Calculated properties

We ran DFT-PBEsol on InFe3O6 (R3) and found that its hole mass (harmonic mean over directions) is 1.724 m_e and its largest spin moment on one atom is 3.749 μB.